First-principles data

HISS predicts that Ti2V2N3 (space group C2/m) has a mean density of states in a window of roughly ±0.2 eV centred on EF of 0.439 states/eV per atom.

DFT-PBEsol predicts that monoclinic AuGaS₂ (space group Cc, No. 9) has a directionally averaged long-wavelength refractive index of 2.895.

DFT-r2SCAN gives AlB4P3As2 (space group R3m) a heat of formation of -0.24 eV per atom.

rVV10 gives monoclinic PdNiTe₄ (space group P2/m, No. 10) a volume of 25.1 Å^3/atom.

DFT-r2SCAN predicts that rhombohedral Zn₅Se₂Te₃ (space group R3m, No. 160) has an average electron effective mass of 0.13 m0.

DFT-PBEsol predicts that RhPtAl2 (space group Pmmm) has a bulk modulus B of 208 GPa.

DFT-HSE06 predicts that trigonal Zn₄SSe₃ (space group P3m1, No. 156) (at 6 GPa) has a computed minimum direct energy gap of 2.775 eV.

BEEF-vdW predicts that orthorhombic Hf₂Nb₂CN₂ (space group Imm2, No. 44) has a mean density of states in a window of roughly ±0.2 eV centred on EF of 0.406 states/eV per atom.

optB86b-vdW predicts that monoclinic Na₂YAsO₄ (space group P2/m, No. 10) has a heat of formation of -2.18 eV per atom.

MACE-MPA-0 (machine-learned potential) gives orthorhombic HfSi₂GeSe₈ (space group Cmm2, No. 35) (remark: without LO-TO splitting) a top zone-centre optical mode of 261 1/cm.

DFT-r2SCAN predicts that Hf2OS (space group P63/mmc) (on the lattice of Hf2CS) has a mean density of states in a window of roughly ±0.2 eV centred on EF of 0.796 states/eV per atom.

DFT-r2SCAN gives VCo3Se4 (space group P-43m) a volume of 18.6 Å^3/atom.

SevenNet-l3i5 (machine-learned potential) predicts that tetragonal Au₄Pd₃ (space group I4/mmm, No. 139) has a lowest ω_opt(Γ) (< 0 if imaginary) of 36.58 1/cm.

r²SCAN+SOC gives Mg2ZrAu4Ge (space group P4/mmm) (on the lattice of Mg2ZrRh4Ge) a mean density of states in a window of roughly ±0.2 eV centred on EF of 0.391 states/eV per atom.

DFT-r2SCAN predicts that CuBi2VO6 (space group C2/m) (remark: doubtful: a missing or small moment may come from starting with too little spin, or none) has an average nearest-neighbor distance at the 6-coordinate V site of 1.902 Å.

DFT-r2SCAN gives cubic WIr₇ (space group Fm3̄m, No. 225) an electron-phonon coupling constant λ of 0.343 and an electron MFP at room temperature of 9.775 nm.